DFT results

DFT (r2SCAN) gives monoclinic CrMo2Mn6Si3 (C2/m) a density of states within about 0.4 eV of the Fermi energy of 0.607 states/eV per atom.